Calculated properties

DFT (r2SCAN) predicts that P substituting for O in MoOCl3 (C2) (1 in 6) has a M_tot per cell of 5 μB.